Computed values

HSE predicts that a vacancy of Ge next to a vacancy of O in alpha-quartz GeO2 (P3121) (charge +1, spin 1/2, about C1 symmetry, nucleus: Ge with 4 O at 1.74 to 1.77 Å, 1.77 Å from the atom with the most spin) (remark: the isotropic part lacks core polarization) has a germanium-73 hyperfine tensor eigenvalue closest to zero of 25.7 MHz, a ⁷³Ge hyperfine principal value A2 (ordered by magnitude) of 27.0 MHz and a ⁷³Ge principal hyperfine coupling constant (largest in magnitude) of 28.1 MHz.